Simulation summary

Compound; Symmetry; System; Theory; Remark; Result
reaction of adsorbed NH3 with adsorbed O to form adsorbed NH2 and adsorbed OH on the Si-terminated (112) surface of MoSi2 in the tetragonal structure; -; -; harmonic transition-state theory on rev-vdW-DF2; "this method missed its lab check on barriers; the surface itself rearranges; the barrier may be too low, as DFT didn't follow the whole path; a lower minimum lies just before the saddle"; "log10 of the forward reaction rate per site in s⁻¹ at unit coverages and 200 °C 11.0; log10 of the forward reaction rate per site in s⁻¹ at unit coverages and 300 °C 11.2; log10 of the forward reaction rate per site in s⁻¹ at unit coverages and 400 °C 11.3"
gaseous GaMe2(OPh); -; name: dimethyl(phenoxo)gallium; binary-encounter-Bethe (BEB) theory on Hartree-Fock orbitals with an ωB97M-V threshold; not checked against measurements; "kiz (Maxwellian, Te = 2 eV) 8.2e-16 m³/s; kiz (Maxwellian, Te = 3 eV) 5.4e-15 m³/s; kiz (Maxwellian, Te = 5 eV) 3.1e-14 m³/s; kiz (Maxwellian, Te = 10 eV) 1.5e-13 m³/s"
ZrO2:Ge (Pca2₁, Ge on 6.25% of cation sites); -; εxx = εyy = +1% referred to the polar phase's (111) plane, this phase's own lowest-energy orientation, one SQS realization, Zr30Ge2O64; DFT (LDA); not checked against measurements; "pseudocubic short-axis length 5.006 Å; median of the three pseudocubic lattice parameters 5.025 Å; longest pseudocubic lattice parameter 5.259 Å"
the reaction Ni(dmap)2* + H* → Ni(dmap)* + Hdmap* on Ni(111); -; Hdmap: 1-dimethylamino-2-propanol, dmap: 1-dimethylamino-2-propoxide; rev-vdW-DF2; this method puts whole depositions too far uphill; reaction energy relative to isolated adsorbed species, without coadsorbate interactions 0.39 eV
Si3Ge:Al (P-4m2, [Al] = 2.5×10²⁰ cm⁻³, 2.08% of Ge sites); -; ordered alloy supercell, periodic charge-neutral doping, pristine r2SCAN lattice constants, SOC not included; LAK on r2SCAN geometries; not checked against measurements; number of mobile holes per impurity atom 1
a-Ga-Zn-O (cation ratio Ga:Zn = 5:1); -; "Ga atom (neighbours O at 1.82, 1.85, 1.92, 1.98 and 2.20 Å; nearest metal Ga at 2.73 Å; 3.27 Å from the defect) at an O vacancy holding one H (charge 0; as H on metal; the missing O was bonded to 2 Ga and 2 Zn; nearest metals Zn at 1.8 Å, Ga at 1.9 Å, Zn at 2.2 Å, Ga at 2.3 Å and Ga at 3.2 Å)"; HSE06 on r2SCAN geometries; "not checked against measurements; a learned potential made the glass; this method's Ga and In couplings were 30 to 70% too small in two measured radicals; the isotropic part lacks core polarization; this form is never the stable one in HSE06"; "isotropic ⁶⁹Ga hyperfine interaction A_iso -41.4 MHz; principal value of A(⁶⁹Ga) with the smallest magnitude -40.3 MHz; principal ⁶⁹Ga hyperfine coupling constant of intermediate magnitude -41.0 MHz; gallium-69 principal hyperfine parameter A of largest magnitude -42.8 MHz"
amorphous oxide with a metal composition of In:Ga:Zn = 1:1:4; -; Zn atom (bonded to 4 O at 1.93 to 2.02 Å), defect-free, melt-quenched sample 1; LAK on r2SCAN geometries; "such values missed their lab check; a learned potential made the glass"; electric quadrupole interaction constant C_Q(⁶⁷Zn) 21.7 MHz
3C-SiC; F-43m; interstitial W; r2SCAN with HSE06 band edges; "a lower state may be missing; spin-orbit coupling matters here, and is left out; less sure for a partly filled d or f shell"; "(+1/+2) double donor level above the valence band 1.14 eV; (+1/+2) double donor level below the conduction band 1.09 eV; (0/+1) donor level above the valence band 1.94 eV; (0/+1) donor level below the conduction band 0.28 eV"
amorphous oxide with a metal composition of In:Ga:Zn = 4:2:3; -; "Ga atom (bonded to 4 O; 2.97 Å from the defect) at an O vacancy (charge +2; the missing O was bonded to 3 In; nearest metals In at 2.3 Å, In at 2.4 Å, In at 2.7 Å, Ga at 3.0 Å and Zn at 3.1 Å)"; HSE06 on r2SCAN geometries; "such values missed their lab check; a learned potential made the glass; includes a lasting rearrangement of the glass"; C_Q(⁷¹Ga) 18.6 MHz
amorphous HfO2 surface bearing 6.7 OH groups per nm²; -; "reaction O-H* + Hf(OtBu)4 → O-Hf(OtBu)3* + tBuOH (Hf(OtBu)4 = tetrakis(tert-butoxo)hafnium) at a full inhibitor layer of acetylacetone (enol) (bound by Hacac + OH* → C5H7O2* + H2O; 3.3 per nm²), less one molecule per cell,, simulation cell cross-section 1.19 nm²"; ωB97M-V//r2SCAN+rVV10; "not checked against measurements; a surface atom is drawn up, over an unknown barrier; an unconfirmed saddle; one patch of a glass that a learned potential made"; "ETS relative to the separated reactants 0.99 eV; inhibitor-induced shift in transition-state energy (inhibited minus uninhibited surface, each at its best site) 3.12 eV"
Ru(0001) with 6.0×10¹⁴ Cl/cm² on its terrace; -; etch step *RuCl + *Cl → RuCl2(g) (the Ru is an adatom, and takes Cl from the terrace), 1.01 nm^2 surface supercell; r2SCAN+rVV10; not checked against measurements; "activation energy 0.14 eV; reverse activation barrier relative to the adsorbed products 0.06 eV"
GaAs:Si (F-43m, N_Si = 8.1×10²⁰ cm⁻³, 3.7% of As sites); -; periodically doped with neutral impurities, r2SCAN cell parameters from before doping, excluding SOC; HSE06 on r2SCAN geometries; this method missed its lab check; "increase in the optical absorption threshold energy 0.418 eV; free-hole optical mass m_opt 0.402 m_e; Drude plasma frequency 1.67 eV"
amorphous In-Zn oxide (In:Zn = 1:3); -; "In atom (bonded to 5 O; 1.98 Å from the defect) at an O vacancy (charge 0; the missing O was bonded to 1 In and 3 Zn; nearest metals Zn at 1.4 Å, Zn at 1.8 Å, In at 2.0 Å, Zn at 2.5 Å and Zn at 3.1 Å)"; LAK on r2SCAN geometries; "such values missed their lab check, which had only other elements; a learned potential made the glass; the structure isn't a minimum in HSE06; the sign means little, as η is near 1"; ¹¹⁵In quadrupolar coupling constant C_Q -180 MHz
surface reaction IrCl3(ads) + Al(ads) → IrCl2(ads) + AlCl(ads) on Ir(111); -; -; optB88-vdW//rev-vdW-DF2; "the same calculation in rev-vdW-DF2 missed its lab check; a lower minimum lies just before the saddle; the top lies below the separated reactants or products"; barrier height from the separately adsorbed reactants -0.38 eV
amorphous oxide with a metal composition of In:Ga:Zn = 3:1:2; -; "H atom (neighbours Ga at 1.60 Å (which has 3 O), In at 2.26 Å (4 O); nearest O at 2.54 and 2.56 Å; H at 1.98 Å) at an O vacancy holding two H (charge +2; as one H on metal and a hydroxyl; the missing O was bonded to 2 In and 1 Ga; nearest metals Ga at 1.8 Å, In at 2.2 Å, In at 2.4 Å, Ga at 3.4 Å and Zn at 3.5 Å)"; LAK on r2SCAN geometries; "such values missed their lab check, which had only other elements; a learned potential made the glass"; "C_Q (e²qQ/h) of ²H 0.072 MHz; EFG asymmetry parameter η 0.19"
amorphous oxide with a metal composition of In:Ga:Zn = 2:1:3; -; In atom (bonded to 5 O at 2.05 to 2.35 Å) (the lower in coupling of 2 such), defect-free, melt-quenched sample 2; r2SCAN with semicore states; "such values missed their lab check, which had only other elements; a learned potential made the glass; the sign means little, as η is near 1"; ¹¹⁵In quadrupolar coupling constant C_Q -326 MHz
amorphous oxide with a metal composition of In:Ga:Zn = 5:1:6; -; "O atom (bonded to 2 In and 2 Zn; 3.05 Å from the defect) at interstitial H (charge -1; as H on metal; nearest metals Zn at 1.7 Å, Zn at 1.8 Å, Zn at 2.7 Å, Zn at 3.1 Å and Zn at 3.2 Å)"; DFT-r2SCAN; "not checked against measurements; a learned potential made the glass; usually not the lowest form at this charge; without the cell's charged background, about 0.2 eV higher per unit of positive charge; with the core hole its sign may differ"; "ΔEB(O 1s, initial state) with respect to the pristine-film O average -0.10 eV; O 1s binding energy shift without final-state effects, relative to the same atom in the absence of the defect -0.01 eV"
peroxide defect formed by hole self-trapping (charge state +2) in amorphous In-Ga-Zn-O (In:Ga:Zn = 4:1:1); -; on atoms up to a few Å from a valence-band-edge O atom initially bound to Zn at 1.91 and 1.91 Å and to In at 2.12 Å; DFT-r2SCAN; "a learned potential made the glass; not checked against measurements, and a related check on crystals missed; a single hole may be bound too weakly; one site in one model"; "(+1/+2) double donor level below the conduction band 1.09 eV; (+1/+2) double donor level above the valence band 0.02 eV"
gas-phase dissociative electron attachment e⁻ + HfEt(NMe2) → HfEt⁻ + NMe2; -; -; r2SCAN-D4//ωB97X-D3(BJ); "not checked against measurements; the spin-orbit correction may lower a closed shell slightly too much"; reaction threshold energy from thermochemistry at 0 K 3.61 eV
GaP; P63mc; I1 stacking fault on (0001), repeated every 48 Å; DFT-r2SCAN; "not checked against measurements; a shift away from the gap comes only from the repetition"; "calculated band gap reduction -0.014 eV; ΔEv relative to the perfect crystal -0.005 eV; conduction band offset relative to the perfect crystal (positive upward) 0.009 eV"
gaseous Si(NH2)4; -; name: tetraaminosilane; ωB97X-D3(BJ); -; zero-point energy 2.904 eV
gas-phase reaction Ni(dmamp)2 + HF → NiF(dmamp) + Hdmamp; -; dmamp: 1-dimethylamino-2-methyl-2-propoxo; PBE0-D3(BJ); "not checked against measurements; the saddle lies below the separated products; a ground state's spin is unsure; the reactants first form a complex; the products need a change of spin; the barrier from the reactants' complex may be much higher"; "enthalpy of activation, ΔH‡, at T = 298 K for a single step, with separated reactants as the zero of enthalpy -35.4 kJ/mol; S(TS) − ΣS(separated reactants) at 298 K and 1 bar, one step -140 J/(mol K)"
aqueous equilibrium [MoO3(C2H3O2)]⁻ + C2H4O2 ⇌ [MoO3(C2H3O2)(C2H4O2)]⁻; -; ligand, in any protonation state: acetate; LC-ωPBE-D3(BJ)/SMD//B3LYP-D4 with no outer waters; not checked against measurements, and ωB97M-V/SMD's mean absolute error on binding constants is 8.1 log units; log10(Keq) at T = 25 °C -1.6
gaseous GaCl3(NHMe2); -; name: trichloro(dimethylamine)gallium; binary-encounter-Bethe (BEB) theory on Hartree-Fock orbitals with an ωB97M-V threshold; not checked against measurements; "total EI cross section (100 eV) 18.5 Å²; total EI cross section (200 eV) 14.8 Å²; total EI cross section (500 eV) 8.83 Å²; total EI cross section (1000 eV) 5.42 Å²"